Simulation summary

compound	space group	system	method	remark	result
m-HfO2	-	oxygen interstitial (O_i), energetically preferred configuration in each charge state	HSE06	not checked against measurements	lowest principal value of the force dipole tensor at defect charge q = -2, Fermi level at the top of the valence band (positive when it dilates the crystal) -1.2 eV; middle eigenvalue of the elastic dipole tensor, charge state -2, EF at the valence band maximum (positive for lattice expansion) 2.2 eV; P1 in the -2 charge state for EF = Ev (elastic dipole principal values ordered P1 ≥ P2 ≥ P3, positive for dilatation of the crystal) 10.0 eV
4H-SiC	P6_3mc	cobalt at the silicon position (Co_Si), energetically preferred configuration in each charge state	HSEsol	not checked against measurements	algebraically smallest eigenvalue of Pij, the elastic dipole tensor, in the 0 charge state (positive if the crystal expands) -1.9 eV; second-largest principal component of the elastic dipole tensor for charge state 0 (positive if the defect expands the lattice) -1.9 eV; maximum eigenvalue of the elastic dipole tensor Pij for q = 0 (positive = expansive) 7.5 eV